{"compound": "Si0.5Ge0.5(100)(2×1) with two Cl per dimer (one on each atom)", "system": "etch step (*Si)SiCl3 + *Ge-Cl → *Si-*Ge + SiCl4(g), where the two that stay were already bonded before the step (SiCl4 leaving, with a neighbour's Cl; once the site has reacted with 2 Cl2), reactant geometry at the Si center: r(Si-Cl) = 2.05, 2.05, 2.06 Å, r(Si-Si) = 2.46 Å, the 2.46 Å bond dissociates, in-plane cell area 1.22 nm²", "method": "HSE06-D3(BJ)//r²SCAN+rVV10 with a ωB97M-V cluster correction", "remark": "r2SCAN+rVV10 missed its lab check on desorption; includes the strain of a crowded layer; may include the relief of strain in an etched pit; one random arrangement of the alloy", "ΔE_rxn (to separated products) [eV]": -0.84}
{"compound": "Ni3Al", "space_group": "Pm-3m", "system": "N migration by the interstitial mechanism", "method": "r²SCAN+rVV10 + harmonic transition-state theory on rescaled r²SCAN geometries and vibrations", "remark": "not checked against measurements; run without spin, though r2SCAN would give the crystal moments", "log₁₀[D(100 °C)/(m² s⁻¹)]": -36.9, "log₁₀[D(400 °C)/(m² s⁻¹)]": -22.7, "log₁₀[D(800 °C)/(m² s⁻¹)]": -16.2, "effective activation energy of diffusivity, −kB d(ln D)/d(1/T), at 400 °C [eV]": 2.36, "log10 of the diffusion pre-exponential factor D0 (m²/s) at 400 °C": -5.1}